First-principles data

Formula  Space group  System  Theory  Remark  Defect formation energy of dissolved Al, chemical potentials fixed by bulk Al and bulk Si [eV]
dipalladium silicide  P-62m  substitutional Al on the Si site, the lowest of the inequivalent sites  RPBE on r2SCAN geometries  not checked against measurements  -0.47